Simulation summary

Calculations on the (110) surface of MgZnSe2 (space group P4/mmm) (8.2 Å film) with r²SCAN yield an electronic density of states near the Fermi level (within about 0.2 eV) of 0.063 states/eV per atom.
With r²SCAN, we obtain for a (110) slab of GeLaNi₂Si (space group I4mm) (t_film = 6.2 Å) an electronic density of states near the Fermi level (within about 0.2 eV) of 0.576 states/eV per atom.
With GGA-PBE, we obtain for a (100) slab of NbNi₃ (space group Pmmn) (t_film = 4.3 Å) an electronic density of states near the Fermi level (within about 0.2 eV) of 0.859 states/eV per atom.
Calculations on a (101̄0) slab of C₂MnNb (space group P6₃/mmc) (t_film = 4.9 Å) with GGA-PBEsol (remark: doubtful) yield an electronic density of states near the Fermi level (within about 0.2 eV) of 0.683 states/eV per atom.
Calculations on a (110) slab of Ag₂Sc (space group I4/mmm) (t_film = 10.1 Å) with GGA-PBE yield an electronic density of states near the Fermi level (within about 0.2 eV) of 0.698 states/eV per atom.
Calculations on the (010) surface of Ag2Cd (space group Immm) (8.3 Å film) with optB88-vdW yield an electronic density of states near the Fermi level (within about 0.2 eV) of 0.366 states/eV per atom.
With LDA, we obtain for a sheet of ordered NiSe₀.₅Te₀.₅ (space group P4mm) (3-layer-thick film) an electronic density of states near the Fermi level (within about 0.2 eV) of 0.959 states/eV per atom.
Calculations on a (001) film of IrO2 (about 10 Å thick) with GGA-PBE yield an electronic density of states near the Fermi level (within about 0.2 eV) of 0.655 states/eV per atom.
With GGA-PBEsol, we obtain for a (112̄0) slab of 1T-platinum ditelluride (t_film = 4.1 Å) an electronic density of states near the Fermi level (within about 0.2 eV) of 0.594 states/eV per atom.
With GGA-PBE, we obtain for a (100) film of silicon dioxide (thickness ~8 Å, Se replacing the outermost O atoms) (remark: doubtful) an electronic density of states near the Fermi level (within about 0.2 eV) of 0.088 states/eV per atom.
With LDA, we obtain for a (001) slab of fcc zirconium (t_film = 4.5 Å) an electronic density of states near the Fermi level (within about 0.2 eV) of 1.483 states/eV per atom.
With GGA-PBEsol, we obtain for a (001) slab of indium (space group I4/mmm) (t_film = 11.2 Å) (remark: doubtful) an electronic density of states near the Fermi level (within about 0.2 eV) of 0.495 states/eV per atom.